[BLYP] ZrSn₃S₈ in R-3m: atomic volume = 27 Å3/atom
[Stillinger-Weber (force field)] Cd₂Hg₃SSeTe₃ in Cm: G_VRH = 19.64 GPa, Hill Young's modulus E_H = 51.84 GPa, highest zone-center phonon frequency of the computed cell = 334.1 cm-1, formation energy referenced to the Cm phases of Cd₅SSeTe₃ and Hg₅SSeTe₃ = -6.567 meV/atom, Poisson's ratio (Hill) = 0.320, polycrystalline longitudinal sound velocity = 3.218 km s⁻¹
[DFT-LDA] RhPd in P4/mmm: atomic volume = 14 Å3/atom
[DFT (PBEsol)] HfCo₃B in Pm-3m: Poisson's ratio (Hill) = 0.292, polycrystalline longitudinal sound velocity = 5.966 km s⁻¹, transverse elastic wave velocity in the polycrystal = 3.232 km s⁻¹, Debye temperature from elastic constants = 481.7 K
[r2SCAN meta-GGA] SrAlInSnO₆ in R3, +1% (11-20) biaxial strain: theoretical smallest valence-to-conduction band gap at the same k-point = 3.506 eV
[HSE03] VRu2Zn in P4/mmm, -0.5% uniaxial strain along [110]: theoretical bandgap = 0.0 eV
[Stillinger-Weber (force field)] Cd2SSe in Cm: atomic volume = 26 Å3/atom
[HSE06 hybrid DFT] TaFePtPd in I-4m2: atomic volume = 15 Å3/atom
[DFT (PBEsol)] Ti₂MoSn in P4/mmm: atomic volume = 17 Å3/atom
[PET-OMAD-S (machine-learned potential)] CaAuZn₂Si in I4mm, uniaxially strained by -1.2% along [100]: lowest ω_opt(Γ) (< 0 if imaginary) = 93.25 cm-1
[PET-OMat-S (machine-learned potential)] CaCoRuGe2 in I-4m2: atomic volume = 18 Å3/atom
[MACE-MPA-0 (machine-learned potential)] TiPtSi in F-43m, at a pressure of 12 GPa: atomic volume = 16 Å3/atom